Calculated properties

N12 predicts that Al substituting for Ge in Heusler FeCo2Ge (Fm-3m) (1 in 8) has a DOS within ~0.4 eV of EF of 1.220 states/eV per atom, a spin polarization near the Fermi level of -67.72 %, a total spin magnetic moment of the cell of 40.87 Bohr magnetons and a largest local spin magnetic moment μ_spin of 2.643 Bohr magnetons. HSE06 gives a substitutional zirconium impurity at the yttrium site in Ni5YB2 (Immm) (1-in-4 replacement) a DOS within ~0.4 eV of EF of 0.331 states/eV per atom. PBEsol predicts that a (101) slab of Sr2Sb2Te (I4/mmm) (4.2 Å thick film) has an ionization potential of 3.2 eV. HSE06 gives a substitutional chlorine impurity at the tellurium site in Bi2O2Te (I4/mmm) (1-in-5 replacement) a DOS within ~0.4 eV of EF of 0.118 states/eV per atom.